{"compound": "ordered TlOCl0.5Br0.5", "space_group": "Pmm2", "system": "sheet, 3-layer", "method": "HSE06+D3", "theoretical smallest direct gap [eV]": 1.501}
{"compound": "ordered Cs0.5Rb0.5HCl2 (100) surface", "space_group": "I422", "system": "d_slab = 3.6 Å", "method": "HISS+SOC", "theoretical smallest direct gap [eV]": 6.986}
{"compound": "SrThBr6", "space_group": "Pmma", "system": "sheet, 2-layer", "method": "HSE06+D3(BJ)", "theoretical smallest direct gap [eV]": 3.793, "hole mass (harmonic mean over directions) [m_e]": 1.037}
{"compound": "Cs2KI3 (10-10) surface", "space_group": "P-3m1", "system": "d_slab = 13.6 Å", "method": "HSE12", "theoretical smallest direct gap [eV]": 4.292}
{"compound": "Mg3Zn3S5Se (010) surface", "space_group": "Cm", "system": "d_slab = 11.8 Å", "method": "DFT (PBEsol)", "theoretical smallest direct gap [eV]": 2.592}
{"compound": "Hf2TiSnS8", "space_group": "C2/m", "system": "sheet, 2-layer", "method": "HSE06+D3(BJ)", "theoretical smallest direct gap [eV]": 1.613}
{"compound": "CsBi2F7", "system": "(100) film, about 7 Å thick (on the ordered crystal's own axes)", "method": "hybrid DFT (HSE06)", "theoretical smallest direct gap [eV]": 5.080}
{"compound": "Cd3Zn3S4Se2 (100) surface", "space_group": "C2", "system": "d_slab = 18.1 Å", "method": "DFT (r2SCAN)", "theoretical smallest direct gap [eV]": 2.024}
{"compound": "K2HOBr (100) surface", "space_group": "P21/m", "system": "d_slab = 6.3 Å", "method": "hybrid DFT (HSE06)", "theoretical smallest direct gap [eV]": 4.646}
{"compound": "PbTi2O5 (100) surface", "space_group": "Pmmn", "system": "d_slab = 7.4 Å", "method": "HSE12s", "theoretical smallest direct gap [eV]": 4.533}
{"compound": "ordered CdSe0.5Te0.5 (100) surface", "space_group": "Pmn21", "system": "d_slab = 6.7 Å", "method": "HSE06@PBE", "theoretical smallest direct gap [eV]": 2.170}
{"compound": "TiMnIrSn", "space_group": "F-43m", "method": "r2SCAN+rVV10", "theoretical smallest direct gap [eV]": 0.677}
{"compound": "ordered Sn0.5Ge0.5Bi2Se4", "space_group": "Cm", "system": "sheet, 1L nanosheet", "method": "HSEsol", "theoretical smallest direct gap [eV]": 0.457}
{"compound": "KNa2Sb (110) surface", "space_group": "Fm-3m", "system": "d_slab = 13.6 Å", "expt.": "bulk KNa2Sb (Fm-3m): band gap = 1.0 eV", "method": "DFT (r2SCAN)", "theoretical smallest direct gap [eV]": 0.861}
{"compound": "Ga2Al5N7", "space_group": "C2/m", "method": "hybrid DFT (HSE06)", "theoretical smallest direct gap [eV]": 4.664}
{"compound": "Cd2HgS2Te (010) surface", "space_group": "Imm2", "system": "d_slab = 12.9 Å", "method": "DFT-LDA", "theoretical smallest direct gap [eV]": 0.494}
{"compound": "MgLu2TiO6", "space_group": "R-3", "system": "(11-20) surface, 10.9 Å film", "method": "r2SCAN+rVV10", "theoretical smallest direct gap [eV]": 3.691}
{"compound": "NaLiBe2As2", "space_group": "P-3m1", "method": "sX-LDA", "theoretical smallest direct gap [eV]": 2.209, "hole mass (harmonic mean over directions) [m_e]": 0.359}
{"compound": "LaCuO3 (010) surface", "space_group": "Ama2", "system": "d_slab = 19.0 Å", "method": "hybrid DFT (HSE06)", "theoretical smallest direct gap [eV]": 2.312}
{"compound": "Ba2Zr3O8", "space_group": "C2/m", "method": "HSEsol", "theoretical smallest direct gap [eV]": 5.660}
{"compound": "KBaSb (110) surface", "space_group": "F-43m", "system": "d_slab = 8.6 Å", "method": "hybrid DFT (HSE06)", "theoretical smallest direct gap [eV]": 1.233}
{"compound": "HgZn3Se4", "space_group": "P3m1", "system": "(11-20) surface, 4.1 Å film", "method": "DFT (PBEsol)", "theoretical smallest direct gap [eV]": 2.268}
{"compound": "In2PBi (110) surface", "space_group": "I-42d", "system": "d_slab = 8.9 Å", "method": "GW (G₀W₀@r2SCAN)", "theoretical smallest direct gap [eV]": 1.482}
{"compound": "gallium(III) sulfide (Ga2S3)", "space_group": "Cm", "expt.": "Ga2S3 (Cc): band gap = 3.2 eV", "method": "HSEsol", "theoretical smallest direct gap [eV]": 2.498}